First-principles data

Compound; Symmetry; System; Theory; Result; lab value
Ti35Ta; P-6m2; no spin; DFT (r2SCAN); "crystal density 4.94 g/cm3; E_coh 4.75 eV/atom; total DOS at the Fermi energy 0.872 per eV per atom"; -
Zn7Be8OsS16; P1; -; DFT (r2SCAN); "crystal density 3.78 g/cm3; decomposition energy (negative if stable) 156 meV per atom; E_coh 3.90 eV/atom"; -
Sn2Hg3Ag4Se9; #1; -; DFT (r2SCAN); "crystal density 6.55 g/cm3; decomposition energy (negative if stable) 19 meV per atom; E_coh 2.61 eV/atom"; -
TlTeF5; #62; -; r²SCAN+rVV10; "crystal density 6.08 g/cm3; decomposition energy (negative if stable) -86 meV per atom; E_coh 3.58 eV/atom"; -
monoclinic lithium carbonate; -; -; DFT (r2SCAN); "crystal density 2.12 g/cm3; decomposition energy (negative if stable) -230 meV per atom; E_coh 5.24 eV/atom"; density 2.11 g/cm³ (273 K)
Zr15TaO32; P1; -; DFT (r2SCAN); "crystal density 6.07 g/cm3; decomposition energy (negative if stable) 13 meV per atom; E_coh 7.51 eV/atom"; -
Mn2Fe3Ga3; Cm; -; DFT (r2SCAN); "crystal density 7.68 g/cm3; decomposition energy (negative if stable) 75 meV per atom; E_coh 3.73 eV/atom; total DOS at the Fermi energy 0.51 per eV per atom"; -
VGaSc2O6; #73; -; r²SCAN+U; "crystal density 4.62 g/cm3; decomposition energy (negative if stable) 45 meV per atom"; -
Cu2PbO2; #15; -; DFT (r2SCAN); "crystal density 8.09 g/cm3; decomposition energy (negative if stable) 15 meV per atom; E_coh 4.05 eV/atom"; -
MgNa2GeTe4; #121; -; DFT (r2SCAN); "crystal density 4.50 g/cm3; decomposition energy (negative if stable) 34 meV per atom; E_coh 2.83 eV/atom"; -
Au3Sr2Ba2; #63; -; DFT (r2SCAN); "crystal density 6.95 g/cm3; decomposition energy (negative if stable) 40 meV per atom; E_coh 3.24 eV/atom; total DOS at the Fermi energy 0.80 per eV per atom"; -
PrTlTe4; #125; -; DFT (r2SCAN); "crystal density 6.71 g/cm3; decomposition energy (negative if stable) 3 meV per atom"; -
FeB-type YCu; Pnma; -; DFT (r2SCAN); "crystal density 5.89 g/cm3; decomposition energy (negative if stable) -39 meV per atom; E_coh 4.25 eV/atom; total DOS at the Fermi energy 0.63 per eV per atom"; -
Co2Re5; #166; -; DFT (r2SCAN); "crystal density 17.91 g/cm3; decomposition energy (negative if stable) 206 meV per atom; E_coh 6.54 eV/atom; total DOS at the Fermi energy 0.86 per eV per atom"; -
L12 yttrium trialuminide; -; -; DFT (r2SCAN); "crystal density 3.69 g/cm3; decomposition energy (negative if stable) 29 meV per atom; E_coh 4.16 eV/atom; total DOS at the Fermi energy 0.27 per eV per atom"; YAl3 (hexagonal, high-temperature): density 3.6 g/cm³
rock-salt SnSe; Fm-3m; -; r²SCAN+rVV10; "crystal density 6.14 g/cm3; E_coh 3.50 eV/atom; total DOS at the Fermi energy 0.012 per eV per atom"; SnSe (Pnma): density 6.13 g/cm³, cohesive energy 619 kJ/mol (heats of formation)
V4Ba12O19; #83; -; DFT (r2SCAN); "crystal density 5.70 g/cm3; decomposition energy (negative if stable) 16 meV per atom; E_coh 5.65 eV/atom; total DOS at the Fermi energy 0.28 per eV per atom"; -
BiPd6Sc; #225; -; DFT (r2SCAN); "crystal density 11.29 g/cm3; E_coh 4.38 eV/atom; total DOS at the Fermi energy 0.30 per eV per atom"; -
ScFe48Sn15; Fmm2; -; DFT (r2SCAN); "crystal density 8.23 g/cm3; decomposition energy (negative if stable) 89 meV per atom; E_coh 4.26 eV/atom; total DOS at the Fermi energy 0.48 per eV per atom"; -
ZrNa2GeO5; #14; -; DFT (r2SCAN); "crystal density 4.05 g/cm3; decomposition energy (negative if stable) 5 meV per atom; E_coh 5.42 eV/atom"; -
Mo8RuZr7O32; #121; -; r²SCAN+U; "crystal density 6.70 g/cm3; decomposition energy (negative if stable) 60 meV per atom"; -
Cu3Au-type Cu3Pt; -; -; DFT (r2SCAN); "crystal density 12.75 g/cm3; decomposition energy (negative if stable) -21 meV per atom; total DOS at the Fermi energy 0.40 per eV per atom"; -
ZnFeMn6N2; #123; -; DFT (r2SCAN); "crystal density 6.55 g/cm3; decomposition energy (negative if stable) 41 meV per atom; E_coh 3.81 eV/atom; total DOS at the Fermi energy 0.41 per eV per atom"; -
Zr8In; Cmcm; no spin; r²SCAN+rVV10; "crystal density 6.81 g/cm3; E_coh 5.71 eV/atom; total DOS at the Fermi energy 0.71 per eV per atom"; -